Computed values

The (211) surface of MgNiGeO4 (space group Imma) was studied in r2SCAN+U, where its E_surf equals 1.9 J m-2.
Al₂Mo (112̄1) (space group P6₂22) was studied in DFT-r2SCAN, where its E_surf equals 1.6 J m-2.
Within r2SCAN+rVV10, the (0001) surface of Pt2CuSn4 (space group R-3m) is found to have an E_surf of 0.5 J m-2.
Cu₂AgAsTe₄ (1 0 3) (space group I4̄2m) was studied in r2SCAN+rVV10, where its E_surf equals 0.4 J m-2.
Within DFT-r2SCAN, CuLiP (1 0 1̄) (space group C2/m) is found to have an E_surf of 0.1 J m-2.
Within DFT-r2SCAN, InFe₇N₂ (3 1 1) (space group Fm3̄m) is found to have an E_surf of 1.6 J m-2.
Within DFT-r2SCAN, GaNi₅Fe₂ (1 1 0) (space group Cmmm) is found to have an E_surf of 2.0 J m-2.
The (11-20) surface of Hf3Zr9O4 (space group R32) was studied in DFT-r2SCAN, where its E_surf equals 1.9 J m-2.
The (001) surface of Ti6Ga2C (space group P4/mmm) was studied in DFT-r2SCAN, where its E_surf equals 1.9 J m-2.
σ-Al₄Ta₁₁ (1 0 1) was studied in DFT-r2SCAN, where its E_surf equals 2.5 J m-2.
PtW (0 0 1) (space group P4/mmm) was studied in DFT-r2SCAN, where its E_surf equals 2.7 J m-2.
Within r2SCAN+rVV10, Sn₃Ag₄Se₈ (101̄1) (space group R3̄m) is found to have an E_surf of 0.4 J m-2.
Within r2SCAN+rVV10, Ti₂ZrO (0 2 1) (space group Cmmm) is found to have an E_surf of 2.2 J m-2.
Within r2SCAN+rVV10, YNaS₄ (1 0 3) (space group P4/nbm) is found to have an E_surf of 0.7 J m-2.
Within DFT-r2SCAN, SnNi₁₆Mn₁₅ (3 1 1) (space group Fm3̄m) is found to have an E_surf of 2.1 J m-2.
The (3 1 1) surface plane of ScB₁₂ (scandium dodecaboride) (space group Fm3̄m) was studied in DFT-PBEsol, where its E_surf equals 3.0 J m-2.
Within DFT-r2SCAN, the (211) surface of HfTi3N (space group Pmn21) is found to have an E_surf of 2.2 J m-2.
The (20-21) surface of ErPdTl (space group P-62m) was studied in DFT-r2SCAN, where its E_surf equals 1.1 J m-2.
Within DFT-r2SCAN, Nb₈AuLi₃O₂₂ (1 0 1̄) (space group P1) is found to have an E_surf of 0.8 J m-2.
Within r2SCAN+rVV10, IrNaSe₂ (101̄4) (space group R3̄m) is found to have an E_surf of 0.8 J m-2.
The (20-21) surface of YCo3Ga2 (space group P6/mmm) was studied in DFT-r2SCAN, where its E_surf equals 1.7 J m-2.
The (101̄1) surface plane of Ni₂Si (dinickel silicide) (space group P6̄2m) (no spin) was studied in DFT-r2SCAN, where its E_surf equals 2.0 J m-2.
Within DFT-r2SCAN, HfSi₂O₆ (1 1 2̄) (space group C2/c) is found to have an E_surf of 1.5 J m-2.
The (101) surface of CaCu2Si2 (space group I4/mmm) was studied in DFT-r2SCAN, where its E_surf equals 1.3 J m-2.